bare TiN(100), reaction Ru(C6H6)(chd) → Ru(chd)* + C6H6* (Ru(C6H6)(chd) = (benzene)(1,3-cyclohexadiene)ruthenium) at a full inhibitor layer of acetic acid (bound by AcOH → C2H3O2* + ½ H2; 5.6 per nm²), less one molecule per cell,, 1.78 nm² cell
functional: rev-vdW-DF2//r²SCAN+rVV10
remark: not checked against measurements; from a constrained structure, not a true saddle; its electronic state is in doubt
activation energy from the adsorbed state: 0.84 eV

amorphous Si3N4 with 4.3 NH2 and 4.3 NH per nm², reaction C2H5S2* → C2H4S + S* + H* at a full inhibitor layer of 1,2-ethanedithiol (bound by ethanedithiol + NH2* → C2H5S2* + NH3; 3.4 per nm²), 1.16 nm² cell
functional: rev-vdW-DF2//r²SCAN+rVV10
remark: r2SCAN+rVV10 missed its lab check on layers' densities and losses; its edge-sharing tetrahedra may be unusually reactive; one patch of a glass that a learned potential made; other bonds change too; the reference surface relaxed to a lower form; the slab has a lower form
activation energy: 2.08 eV
reaction energy excluding product desorption: 0.89 eV
overall reaction energy to the desorbed, non-interacting products: 1.43 eV
reaction energy for desorption of the gaseous product: 0.54 eV

Si(110) with H termination away from the reaction site, reaction NH3(g) → NH2* + H* (dissociative adsorption) at two top atoms that surface each other across a trough (bare Si and bare Si), 1.25 nm² cell
functional: ωB97M-V//r²SCAN+rVV10
remark: r2SCAN+rVV10 missed its lab check on barriers
activation barrier relative to the adsorbed state: 0.35 eV
transition-state energy relative to the separated reactants: -1.52 eV
activation energy of the reverse reaction: 1.35 eV

amorphous Al2O3 with 7.2 OH/nm², reaction O-H* + MoO2Br2 → O-MoOBr2(OH)*, 1.11 nm² cell
functional: rev-vdW-DF2//r²SCAN+rVV10
remark: r2SCAN+rVV10 missed its lab check on barriers; includes a surface proton's move; one patch of a glass that a learned potential made; the slab has a lower form
activation energy from the adsorbed state: 0.88 eV

amorphous HfO2 with 6.7 OH/nm², reaction C11H19O2* + H* → Hthd at a full inhibitor layer of 2,2,6,6-tetramethyl-3,5-heptanedione (enol) (bound by Hthd + OH* → C11H19O2* + H2O; 1.7 per nm²), 1.19 nm² cell
functional: r²SCAN+rVV10
remark: this method missed its lab check on layers' densities and losses; one patch of a glass that a learned potential made
activation energy: 1.27 eV
reaction energy excluding product desorption: 1.04 eV
overall reaction energy to the desorbed, non-interacting products: 2.06 eV
reaction energy for desorption of the gaseous product: 1.02 eV

clean Si0.75Ge0.25(001)-(2×1) strained to Si (−1.0%), reaction SiH4(g) → SiH3* + H* (dissociative adsorption) at the two atoms of one dimer (bare Si and bare Si), 2.36 nm² cell
functional: r²SCAN+rVV10
remark: this method missed its lab check on barriers; one random arrangement of the alloy
activation barrier relative to the adsorbed state: 0.34 eV
transition-state energy relative to the separated reactants: -0.12 eV
activation energy of the reverse reaction: 2.09 eV

bare W(110) slab, reaction Ru(chd)(CO)3 → C9H7O3Ru* + H* (by C-H scission; Ru(chd)(CO)3 = tricarbonyl(1,3-cyclohexadiene)ruthenium), 1.13 nm² cell
functional: RPBE//r²SCAN+rVV10
remark: r2SCAN+rVV10 missed its lab check on barriers
activation energy from the adsorbed state: 1.95 eV
transition-state energy relative to the separated reactants: -0.44 eV

amorphous WO3 with 4.1 OH per nm² (a model of tungsten's native oxide), reaction C2H3O2* + H2O → AcOH + OH* at a full inhibitor layer of acetic acid (bound by AcOH + OH* → C2H3O2* + H2O; 3.4 per nm²), 1.46 nm² cell
functional: rev-vdW-DF2//r²SCAN+rVV10
remark: r2SCAN+rVV10 missed its lab check on layers' densities and losses; a higher saddle may lie on the way; one patch of a glass that a learned potential made; other bonds change too
activation energy from the adsorbed state: 1.79 eV

Si(001) 2×1 surface with the first layer replaced by Ge, without co-adsorbates, reaction BH* → B* + H* (decomposition of an adsorbed fragment; the group's H moves to a surface Ge atom that is two bonds from its site) bridging the two atoms of one dimer (Ge and Ge), 2.36 nm² cell
functional: rev-vdW-DF2//r²SCAN+rVV10
remark: r2SCAN+rVV10 missed its lab check on barriers
activation barrier: 1.52 eV

clean anatase TiO2(101), etch step CCl4(g) → CCl3 (near the surface, with no covalent bond to it) + Cl (on 1 Ti), where the CCl3 is held as a cation (CCl4 breaking its C-Cl bond), 1.16 nm² cell
functional: rev-vdW-DF2//r²SCAN+rVV10
remark: not checked against measurements; the saddle may be that of another motion
activation barrier relative to the adsorbed state: 1.21 eV
transition-state energy relative to the separated reactants: 0.75 eV
activation energy of the reverse reaction: 0.18 eV
maximum energy climb along the reaction path, from any state to a later one: 1.21 eV

amorphous SiO2 with a surface OH density of 4.1 nm⁻², etch step (*O)3SiF + CF2(g) → (*O)2SiF-CF2-*O (CF2 inserting into the Si-O back bond), at a site with one Si that starts bonded to F at 1.56, O at 1.61, O at 1.62 and O at 1.63 Å, whose 1.61 Å bond breaks, 1.45 nm² cell
functional: rev-vdW-DF2//r²SCAN+rVV10
remark: r2SCAN+rVV10 missed its lab check on barriers; one patch of a glass that a learned potential made; one site of one small amorphous model; the surface is metastable, as it has a lower form
activation barrier relative to the adsorbed reactants: 0.50 eV
transition-state energy relative to the separated reactants: 0.12 eV
reverse barrier height: 0.81 eV

2×1-reconstructed Ge(001), otherwise H-terminated, reaction Si2H6(g) → SiH3* + SiH3* (dissociative adsorption) at the two atoms of one dimer (bare Ge and bare Ge), 2.56 nm² cell
functional: r²SCAN+rVV10
remark: this method missed its lab check on barriers
activation barrier relative to the adsorbed state: 0.34 eV
transition-state energy relative to the separated reactants: -0.09 eV
activation energy of the reverse reaction: 2.02 eV
overall barrier height, largest energy difference between any state and a later, higher one: 0.34 eV

hydroxylated monoclinic ZrO2(-111), with 4.5 bridging OH per nm², carrying the product of O-H* + Ru(EtCp)2 → O-Ru(EtCp)* + EtCpH, reaction Ru(EtCp)* + H2 → RuH(EtCp)* + H* (with that H on an atom that held the fragment), 1.33 nm² cell
functional: optB88-vdW//r²SCAN+rVV10
remark: not checked against measurements; the precursor's own reaction is doubtful
activation energy from the adsorbed state: 0.59 eV
transition-state energy relative to the separated reactants: 0.48 eV
ΔE, separated reactants → adsorbed products: 0.25 eV

fluorinated wurtzite ZnO(10-10), with 11.9 F per nm², ligand transfer F* + Al(C2H5)3 → C2H5* + AlF(C2H5)2, which hands C2H5 to a top Zn atom (originally bonded to 4 F and 1 O), 1.34 nm² cell
functional: RPBE//r²SCAN+rVV10
remark: r2SCAN+rVV10 missed its lab check on barriers; a higher saddle may lie on the way; a lower path may exist; a structure isn't fully relaxed; its electronic state is in doubt; the surface is metastable, as it has a lower form
activation barrier relative to the adsorbed state: 0.00 eV

amorphous SiBCN with 8% H (modelled as Si28B24N54C8H10), reaction B-N + H2O → B-OH + H-N of one molecule with one B-N bond, at one 1.45 Å bond picked for a low transition state, with the attacked B bonded to 3 N, and the leaving N to 1 H and 2 B at angles of 104° and 118° to the bond
functional: r²SCAN on r²SCAN+rVV10 geometries
remark: barely checked against measurements; the glass is a bond-switching model; other bonds change too; this glass's gap and easiest reactions may be those of defects; probably about 0.2 eV too low, to judge by coupled cluster on molecules; includes the molecule's move from another atom, where it may react more easily; the attacked bond doesn't fully break
ETS − E(lowest state of the molecule beside the bond): 0.81 eV

wurtzite CoO(0001) with 5.7 bridging OH per nm² (a model of cobalt's native oxide), reaction O-H* + MoO2Cl2 → O-MoO2Cl* + HCl, 1.40 nm² cell
functional: rev-vdW-DF2//r²SCAN+rVV10
remark: r2SCAN+rVV10 missed its lab check on barriers; a lower path may exist; a structure isn't fully relaxed; includes a rearrangement of the surface; other bonds change too; this method nearly closes the oxide's gap
activation energy from the adsorbed state: 1.37 eV